| compound | space group | case | theory | result |
|---|---|---|---|---|
| lithium gallium hydride | I4̄2m | - | PBEsol | theoretical direct band gap 4.90 eV |
| H1 Na1 Se1 | R3m | - | HSE06 | theoretical direct band gap 3.62 eV |
| B2 Ba1 S4 | I422 | temperature: 300 | Boltzmann equation in PET-MAD, on a structure that the potential relaxed and DFT didn't | proportion of lattice thermal conductivity due to interband phonon tunnelling at 300 K (Boltzmann transport, machine-learned interatomic potential) 3 %; τ_4ph⁻¹/τ_tot⁻¹ for heat-carrying phonons at T = 300 K (machine-learned potential, Boltzmann equation) 10 %; phonon MFP at 50% of cumulative κL at 300 K from the Boltzmann transport equation with an MLIP 24.1 nm |
| PZT 50/50 | P4mm | - | HSE06 | atomic volume 14 Å³ per atom |